TlInSe in C2/m, under biaxial strain of +1% in the (001) plane / DFT (PBEsol) / theoretical band gap 0.00 eV
Rb2LiRhF6 in Fm-3m / HSE06 hybrid DFT / formation energy -2.59 eV per atom
Ca4MgCdP2As2 in Cm, +1% biaxial strain in the (001) plane / HSE06 hybrid DFT / volume 25.0 Å³ per atom
Cu3AsS3Se in Aem2 / vdW-DF2 (remark: doubtful: it includes the strain energy of another functional's geometry) / energy relative to the Cm order 0.122 meV/atom